{"formula": "Sb₂STe₂", "case": "isolated sheet, +0.75% equibiaxial in-plane strain", "xc": "DFT-PBEsol", "remark": "doubtful", "electron affinity (EA) [eV]": 4.98}
{"formula": "Ta₅Pt₃Si₈", "sg": "Pm, No. 6", "case": "+0.75% biaxial strain parallel to (001)", "xc": "DFT (r2SCAN)", "maximum distance from Si to its first-shell neighbors [Å]": 3.101, "strain component in the direction normal to (001) [%]": -0.777}
{"formula": "RuCo₃NiSi₁₀", "sg": "Imm2, No. 44", "case": "+3% biaxial strain parallel to (001)", "xc": "SevenNet-l3i5 (machine-learned potential)", "remark": "doubtful: it relaxed to a cell whose proportions differ from the given one's by over 8%", "E_strain [meV/atom]": 5.032, "direction-averaged in-plane stress σip (positive for tension) [GPa]": 1.672}
{"formula": "Ga5AlN6", "sg": "P3m1", "xc": "DFT-PBE", "mass density [g/cc]": 5.495, "average nearest-neighbor distance ⟨dNN⟩ [Å]": 1.950, "lattice constant a [Å]": 3.203, "c [Å]": 15.63, "mean bond length between the N site and its 4 nearest neighbours [Å]": 1.959}